DFT results

IrB, (11-20) film, about 14 Å thick | HSE06 | theoretical bandgap energy: 0.0 eV